Crystal	Symmetry	System	Functional	Remark	Electron effective mass [electron masses]
Sn2PtSe6	P-31m	-	r2SCAN+rVV10	-	0.49
Ga2PbBr6	R3	-	rev-vdW-DF2	-	0.47
ordered Mg0.5Cd0.5Se0.5Te0.5	R3m	-	hybrid DFT (HSE06)	-	0.16
Pb3ZnSTe3	Amm2	-	HSEsol	-	0.22
Sr3V2O8	R-3m	-	DFT (r2SCAN)	-	2.21
Rb3TiCl6	R-3	-	DFT (r2SCAN)	doubtful	5.55
NaAuCo2O4	C2/m	-	DFT (r2SCAN)	doubtful	0.71
NaTaOCl4	C2/m	sheet, 2 layers	rev-vdW-DF2	doubtful: the cells may differ in a second way, such as a distortion that only some of them made, so their differences needn't come from the stated change	1.04
Sc2Bi2Sb2Te9	Cm	-	vdW-DF-cx	doubtful: differences from other cells or methods may come from unequal k-meshes, smearings or other settings	0.93
WMo2Se3Te3	Cm	2D sheet, 2 layers	r2SCAN+rVV10	doubtful	0.51
ordered W0.5Mo0.5S1.5Te0.5	Cm	-	DFT (r2SCAN)	-	0.56
Al2B2P3Sb	R3m	-	DFT (LDA)	-	0.36
Na4La2TcReN8	C2	-	EV93	-	0.90
Tl5F3Br2	C2/m	-	DFT (PBEsol)	doubtful	0.50
SiSb2Te4	R-3m	2D sheet, 1 layer	hybrid DFT (HSE06)	-	0.10
Al5NP3As	Imm2	-	hybrid DFT (HSE06)	-	0.33
Cs2H2SSe	P-1	-	PBEsol+SOC	-	0.36
ordered MoSSe0.5Te0.5	Pm	2D sheet, 2 layers	rVV10	-	0.62
In2Si2O7	Fd-3m	-	DFT (PBEsol)	-	0.27
MgIn2SnO6	R3	-	DFT (r2SCAN)	-	0.24
BeCd4Te5	Imm2	-	mBEEF	-	0.12
ordered CdSe0.8Te0.2	I-4	-	DFT (PBEsol)	-	0.05
Al5P2Sb3	I-4m2	-	mBEEF	-	0.26
CaMgSbI	R-3m	sheet, 1 layer	HSE06+D3	-	0.25
Rb3K2CuAs2	R-3m	-	optB88-vdW	-	0.19
Mn2GeBr6	C2/m	-	rVV10	doubtful: differences from other cells or methods may come from unequal k-meshes, smearings or other settings	1.73
ordered Hf0.75Ti0.25S0.75Se1.25	Pm	2D sheet, 2 layers	rVV10	doubtful: the gap is so narrow that the bands may be inverted	0.37
RbNa2H3	Immm	-	SOGGA	-	0.65
scheelite-type YAsO4	I4_1/a	-	DFT (PBEsol)	-	0.48
RbLi2BiCl6	R-3	-	DFT (r2SCAN)	-	1.12
ordered BeSn0.5Ge0.5P2	I-4	-	HSE12s	-	0.36
Mg3LuSc2N3O3	C2/m	-	WC	-	0.20